Simulation summary

We ran r2SCAN+SOC on p-type carriers in scheelite-type sodium rhenate(VII) and found that its Seebeck coefficient (1e+18 cm⁻³ doping, 300 K) is 696 μV/K, its Seebeck coefficient (1e+19 cm⁻³ doping, 300 K) is 499 μV/K, its Seebeck coefficient (1e+20 cm⁻³ doping, 300 K) is 310 μV/K and its Seebeck coefficient (1e+21 cm⁻³ doping, 300 K) is 162 μV/K.
We ran HSE06+SOC on p-type carriers in NaScGe2O6 pyroxene and found that its Seebeck coefficient (1e+18 cm⁻³ doping, 300 K) is 671 μV/K, its Seebeck coefficient (1e+19 cm⁻³ doping, 300 K) is 473 μV/K, its Seebeck coefficient (1e+20 cm⁻³ doping, 300 K) is 282 μV/K and its Seebeck coefficient (1e+21 cm⁻³ doping, 300 K) is 128 μV/K.
When p-type carriers in sodium yttrium borohydride (NaY(BH4)4) in Cmcm, #63 is calculated with HSE06+SOC, the Seebeck coefficient (1e+18 cm⁻³ doping, 300 K) is 752 μV/K, the Seebeck coefficient (1e+19 cm⁻³ doping, 300 K) is 554 μV/K, the Seebeck coefficient (1e+20 cm⁻³ doping, 300 K) is 355 μV/K and the Seebeck coefficient (1e+21 cm⁻³ doping, 300 K) is 154 μV/K.
When holes in Sr2LaTaN4 in Pmn21 is calculated with r2SCAN+SOC, the Seebeck coefficient (1e+18 cm⁻³ doping, 300 K) is 641 μV/K, the Seebeck coefficient (1e+19 cm⁻³ doping, 300 K) is 443 μV/K, the Seebeck coefficient (1e+20 cm⁻³ doping, 300 K) is 245 μV/K and the Seebeck coefficient (1e+21 cm⁻³ doping, 300 K) is 67 μV/K.
We ran r2SCAN+SOC on p-type carriers in Mg2TeSe in Cm, #8 and found that its Seebeck coefficient (1e+18 cm⁻³ doping, 300 K) is 604 μV/K, its Seebeck coefficient (1e+19 cm⁻³ doping, 300 K) is 407 μV/K, its Seebeck coefficient (1e+20 cm⁻³ doping, 300 K) is 216 μV/K and its Seebeck coefficient (1e+21 cm⁻³ doping, 300 K) is 35 μV/K.
When p-type carriers in AgGeBO4 in I-4, #82 is calculated with HSE06+SOC, the Seebeck coefficient (1e+18 cm⁻³ doping, 300 K) is 760 μV/K, the Seebeck coefficient (1e+19 cm⁻³ doping, 300 K) is 562 μV/K, the Seebeck coefficient (1e+20 cm⁻³ doping, 300 K) is 365 μV/K and the Seebeck coefficient (1e+21 cm⁻³ doping, 300 K) is 180 μV/K.
When p-type carriers in scandium(III) iodate (Sc(IO3)3) in R-3, #148 is calculated with r2SCAN+SOC (remark: The holes are so heavy that they may hop rather than move in bands, which the calculation assumes), the Seebeck coefficient (1e+18 cm⁻³ doping, 300 K) is 762 μV/K, the Seebeck coefficient (1e+19 cm⁻³ doping, 300 K) is 564 μV/K, the Seebeck coefficient (1e+20 cm⁻³ doping, 300 K) is 366 μV/K and the Seebeck coefficient (1e+21 cm⁻³ doping, 300 K) is 172 μV/K.
We ran r2SCAN+SOC on electrons in spinel MgGa2O4 in Fd-3m and found that its Seebeck coefficient (1e+18 cm⁻³ doping, 300 K) is -342 μV/K, its Seebeck coefficient (1e+19 cm⁻³ doping, 300 K) is -159 μV/K and its Seebeck coefficient (1e+20 cm⁻³ doping, 300 K) is -44 μV/K.